At the r2SCAN level, MnTaHf (space group Imma, no. 74) shows a bulk elastic modulus of 130 GPa.
At the r2SCAN level, CuCoHf2Ge2 (space group P3m1, no. 156) shows a bulk elastic modulus of 155 GPa.
At the r2SCAN level, NbTa2S6 (space group C2/m, no. 12) shows a bulk elastic modulus of 33 GPa.
According to r2SCAN+rVV10, SnPdLa (space group Pnma, no. 62) has a bulk elastic modulus of 85 GPa.